First-principles data

## a-InGaZnO4 (cooling rate 270 K/ps), Ga atom (neighbours O at 1.85, 1.87 and 1.92 Å; H at 1.57 Å; nearest metal Zn at 3.04 Å; 1.57 Å from the defect) at an O vacancy holding two H (charge +2; as one H on metal and a hydroxyl; the missing O was bonded to 2 In and 1 Ga; nearest metals Ga at 1.8 Å, In at 2.4 Å, Zn at 2.9 Å, In at 3.0 Å and In at 3.7 Å)
r2SCAN ΔSCF results
remark: not checked against measurements; a learned potential made the glass; without the cell's charged background, about 0.2 eV higher per unit of positive charge
Ga 2p chemical shift in binding energy, referenced to the average of all Ga sites in the defect-free film: 0.21 eV